| formula | space group | functional | ν of the strongest IR band [cm-1] | I$_{IR}$ of the strongest band [km/mol] | IR intensity summed over all modes [km/mol] | max. polar LO freq. [cm-1] |
|---|---|---|---|---|---|---|
| apatite-type strontium chlorovanadate | - | DFT (r2SCAN) | 805 | 5922 | 12618 | 913 |
| monoclinic As2 Ba2 Ge1 | No. 14 | r2SCAN+rVV10 and r2SCAN | 272 | 208 | 1050 | 284 |
| AgAlSnTe4 | I-4 | r2SCAN+rVV10 and r2SCAN | 315 | 510 | 1153 | 324 |
| Ag8SF6 | R-3 | DFT (r2SCAN) | 344 | 496 | 2351 | 375 |